Relaxed structures from a DFT study of the step Si2H6(g) → Si2H5* + H* (at two bonded surface atoms (bare Si and bare Ge)) on otherwise H-covered Si(110)

They can include metastable forms, forms that only their symmetry keeps from distorting, and reference structures, such as a clean host or a free molecule. Many lattices were held, and may come from another functional. Learned potentials proposed many of the starting structures, and made any amorphous part.

A slab (1 Ge, 28 H and 61 Si atoms), relaxed in r2SCAN+rVV10 with the first 24 atoms held:
90
Lattice="11.5311 0 0 0 10.8716 0 0 0 24" pbc="T T F"
H 0 0.499 4.75
H 3.844 0.499 4.75
H 7.687 0.499 4.75
H 1.922 3.578 4.75
H 5.766 3.578 4.75
H 9.609 3.578 4.75
H 0 5.934 4.75
H 3.844 5.934 4.75
H 7.687 5.934 4.75
H 1.922 9.014 4.75
H 5.766 9.014 4.75
H 9.609 9.014 4.75
Si 0 1.359 5.967
Si 3.844 1.359 5.967
Si 7.687 1.359 5.967
Si 1.922 2.718 5.967
Si 5.766 2.718 5.967
Si 9.609 2.718 5.967
Si 0 6.795 5.967
Si 3.844 6.795 5.967
Si 7.687 6.795 5.967
Si 1.922 8.154 5.967
Si 5.766 8.154 5.967
Si 9.609 8.154 5.967
Si 0 0.001 7.878
Si 3.844 0.004 7.89
Si 7.686 -0.001 7.877
Si 1.924 4.074 7.882
Si 5.764 4.075 7.88
Si 9.608 4.077 7.877
Si 0 5.431 7.876
Si 3.844 5.433 7.878
Si 7.687 5.433 7.878
Si 1.923 9.518 7.871
Si 5.764 9.515 7.878
Si 9.61 9.517 7.876
Si 3.845 1.353 9.827
Si 7.684 1.359 9.794
Si 11.53 1.362 9.796
Si 1.924 2.715 9.804
Si 5.763 2.718 9.8
Si 9.606 2.716 9.792
Si 3.843 6.795 9.794
Si 7.691 6.799 9.79
Si 11.529 6.795 9.788
Si 1.921 8.15 9.775
Si 5.766 8.151 9.791
Si 9.611 8.157 9.792
Si -0.001 0.002 11.713
Si 7.686 0.001 11.711
Si 1.92 4.082 11.716
Si 5.769 4.092 11.708
Si 9.608 4.076 11.708
Si 3.841 5.444 11.719
Si 7.692 5.443 11.708
Si 11.527 5.434 11.705
Si 1.913 9.505 11.687
Si 5.772 9.501 11.715
Si 9.609 9.514 11.713
Si 3.844 10.84 11.744
Si 7.688 1.375 13.614
Si 11.528 1.371 13.623
Si 1.9 2.729 13.632
Si 5.78 2.733 13.613
Si 9.608 2.711 13.617
Si 3.835 6.815 13.631
Si 7.69 6.799 13.625
Si 11.518 6.796 13.614
Si 1.901 8.139 13.584
Si 5.769 8.139 13.625
Si 9.605 8.147 13.622
Ge 3.837 1.343 13.709
H 0.001 0.5 14.839
H 7.701 0.498 14.824
H 1.89 3.601 14.845
H 5.792 3.599 14.831
H 9.608 3.584 14.83
H 3.822 5.939 14.842
H 7.697 5.922 14.834
H 11.53 5.928 14.831
H 5.785 9.026 14.83
H 9.613 9.018 14.837
H 1.854 9.067 14.752
Si 4.105 0.59 15.97
H 5.573 0.463 16.188
H 3.543 8.335 16.541
H 3.673 1.803 16.727
H 1.639 9.735 17.088
Si 3.119 9.652 17.077
H 3.606 9.759 18.48

A slab (1 Ge, 28 H and 61 Si atoms), relaxed in rev-vdW-DF2 with the first 24 atoms held:
90
Lattice="11.5311 0 0 0 10.8716 0 0 0 24" pbc="T T F"
H 0 0.499 4.75
H 3.844 0.499 4.75
H 7.687 0.499 4.75
H 1.922 3.578 4.75
H 5.766 3.578 4.75
H 9.609 3.578 4.75
H 0 5.934 4.75
H 3.844 5.934 4.75
H 7.687 5.934 4.75
H 1.922 9.014 4.75
H 5.766 9.014 4.75
H 9.609 9.014 4.75
Si 0 1.359 5.967
Si 3.844 1.359 5.967
Si 7.687 1.359 5.967
Si 1.922 2.718 5.967
Si 5.766 2.718 5.967
Si 9.609 2.718 5.967
Si 0 6.795 5.967
Si 3.844 6.795 5.967
Si 7.687 6.795 5.967
Si 1.922 8.154 5.967
Si 5.766 8.154 5.967
Si 9.609 8.154 5.967
Si 0.001 0.005 7.892
Si 3.845 0.008 7.904
Si 7.686 0.002 7.89
Si 1.924 4.071 7.895
Si 5.764 4.072 7.892
Si 9.608 4.073 7.89
Si 0 5.434 7.89
Si 3.844 5.436 7.891
Si 7.687 5.436 7.891
Si 1.923 9.515 7.884
Si 5.764 9.512 7.891
Si 9.61 9.514 7.889
Si 7.684 1.356 9.819
Si 11.53 1.359 9.822
Si 1.924 2.717 9.829
Si 5.763 2.72 9.824
Si 9.606 2.717 9.818
Si 3.844 6.793 9.819
Si 7.692 6.798 9.814
Si 11.529 6.795 9.813
Si 1.921 8.153 9.799
Si 5.767 8.153 9.816
Si 9.611 8.161 9.818
Si 3.845 1.35 9.854
Si 7.686 0.005 11.75
Si 5.771 4.09 11.741
Si 9.608 4.073 11.744
Si 7.694 5.448 11.743
Si 11.526 5.439 11.741
Si 1.914 9.502 11.723
Si 0 0.006 11.752
Si 1.92 4.079 11.753
Si 3.842 5.447 11.755
Si 5.774 9.496 11.753
Si 9.608 9.511 11.751
Si 3.846 10.843 11.784
Si 1.902 8.142 13.635
Si 7.688 1.372 13.669
Si 11.529 1.367 13.679
Si 1.901 2.736 13.687
Si 5.784 2.744 13.665
Si 9.609 2.716 13.671
Si 3.835 6.808 13.685
Si 7.691 6.792 13.679
Si 11.518 6.792 13.669
Si 5.77 8.14 13.68
Si 9.605 8.152 13.679
Ge 3.841 1.34 13.771
H 1.856 9.09 14.802
H 0 0.477 14.898
H 7.701 0.478 14.881
H 1.887 3.628 14.903
H 5.8 3.633 14.884
H 9.608 3.609 14.886
H 0.001 5.905 14.888
H 3.82 5.914 14.899
H 7.697 5.894 14.89
H 5.787 9.044 14.888
H 9.612 9.042 14.896
Si 4.112 0.578 16.045
H 5.591 0.435 16.258
H 3.537 8.313 16.614
H 3.69 1.808 16.803
Si 3.099 9.639 17.149
H 1.607 9.723 17.134
H 3.567 9.745 18.57

A slab (1 Ge, 28 H and 61 Si atoms), relaxed in PBEsol with the first 24 atoms held:
90
Lattice="11.5311 0 0 0 10.8716 0 0 0 24" pbc="T T F"
H 0 0.499 4.75
H 3.844 0.499 4.75
H 7.687 0.499 4.75
H 1.922 3.578 4.75
H 5.766 3.578 4.75
H 9.609 3.578 4.75
H 0 5.934 4.75
H 3.844 5.934 4.75
H 7.687 5.934 4.75
H 1.922 9.014 4.75
H 5.766 9.014 4.75
H 9.609 9.014 4.75
Si 0 1.359 5.967
Si 3.844 1.359 5.967
Si 7.687 1.359 5.967
Si 1.922 2.718 5.967
Si 5.766 2.718 5.967
Si 9.609 2.718 5.967
Si 0 6.795 5.967
Si 3.844 6.795 5.967
Si 7.687 6.795 5.967
Si 1.922 8.154 5.967
Si 5.766 8.154 5.967
Si 9.609 8.154 5.967
Si 0 0.001 7.878
Si 3.844 0.005 7.891
Si 7.686 0 7.878
Si 1.924 4.073 7.882
Si 5.764 4.075 7.88
Si 9.608 4.077 7.877
Si 0 5.431 7.876
Si 3.843 5.434 7.879
Si 7.687 5.433 7.878
Si 1.923 9.518 7.872
Si 5.764 9.515 7.878
Si 9.61 9.517 7.876
Si 3.844 1.353 9.828
Si 7.684 1.36 9.794
Si 11.529 1.362 9.795
Si 1.923 2.715 9.804
Si 5.762 2.719 9.8
Si 9.606 2.717 9.793
Si 3.843 6.795 9.795
Si 7.691 6.799 9.79
Si 11.529 6.796 9.789
Si 1.92 8.15 9.778
Si 5.766 8.151 9.791
Si 9.61 8.158 9.792
Si 7.686 0.002 11.713
Si 11.529 0.003 11.713
Si 1.919 4.081 11.717
Si 5.769 4.093 11.708
Si 9.607 4.077 11.709
Si 3.84 5.444 11.719
Si 7.692 5.445 11.709
Si 11.527 5.436 11.706
Si 1.912 9.505 11.692
Si 5.772 9.501 11.714
Si 9.608 9.514 11.713
Si 3.844 10.841 11.744
Si 7.685 1.375 13.616
Si 11.525 1.371 13.623
Si 1.9 2.727 13.633
Si 5.778 2.734 13.613
Si 9.606 2.711 13.618
Si 3.835 6.815 13.631
Si 7.688 6.801 13.626
Si 11.518 6.798 13.616
Si 1.902 8.141 13.592
Si 5.767 8.142 13.626
Si 9.605 8.148 13.623
Ge 3.838 1.343 13.708
H 7.694 0.492 14.839
H 11.528 0.491 14.849
H 5.792 3.609 14.842
H 9.606 3.593 14.842
H 7.695 5.914 14.846
H 11.527 5.919 14.843
H 5.774 9.039 14.842
H 9.612 9.028 14.848
H 1.866 9.07 14.781
H 1.889 3.606 14.859
H 3.823 5.932 14.854
Si 4.123 0.58 15.961
H 5.608 0.437 16.161
H 3.557 8.314 16.51
H 3.707 1.805 16.735
Si 3.124 9.641 17.055
H 1.629 9.727 17.057
H 3.603 9.744 18.477
